## Pt3Zn3Sn2 intermetallic (Pm), sheared by +2.4% between the [010] and [100] axes
PBEsol results
DOS near E_F (about ±0.2 eV): 0.323 states/eV per atom
E_strain: 1.604 meV per atom
shearing stress: 1.270 GPa

## Be (P63/mmc)
WC results
DOS near E_F (about ±0.2 eV): 0.058 states/eV per atom